Computed values

ordered V₃Al₀.₅Ga₀.₅ (space group #115), -1.5% biaxial strain in the (001) plane, other dimensions held
functional: PET-OMat-S (machine-learned potential)
remark: doubtful: this method may have relaxed the cell to another structure than the given one
energy relative to the unstrained cell: 7.194 meV/atom
mean in-plane stress, positive in tension: -5.799 GPa

Ga2In2B2AsSb5 (space group Pmm2)
functional: DFT-r2SCAN
remark: doubtful: the gap is so narrow that the bands may be crossed or inverted
theoretical smallest direct gap: 0.026 eV

fluorosilane (SiH₃F) (space group #14), +0.75% shear strain between [001] and [010]
functional: r2SCAN+D3(BJ)
remark: doubtful
hole mass (harmonic mean over directions): 2.387 m_e

RbNiO₆I (space group #149), at 6 GPa
functional: DD-RSH-CAM
theoretical band gap: 4.8 eV

Mg6S5Se (space group C222)
functional: PET-OMat-S (machine-learned potential)
shear modulus (Hill average): 18.67 GPa
Young's modulus (Hill average): 50.09 GPa
Poisson's ratio (Hill average): 0.342
longitudinal speed of sound in a polycrystal: 5.875 km/s
transverse speed of sound in a polycrystal: 2.881 km/s
elastic Debye temperature: 335.4 K

C₆H₁₄N₄O₆ (space group #14), +1.5% biaxial strain in the (100) plane
functional: HSE06+D3
remark: doubtful
hole mass (harmonic mean over directions): 6.028 m_e

lead zirconate (PbZrO₃) (space group #99)
functional: DFT-r2SCAN
remark: doubtful
theoretical smallest direct gap: 3.064 eV

TiVAs (space group #189)
functional: DFT-PBEsol
energy of formation: -0.7 eV per atom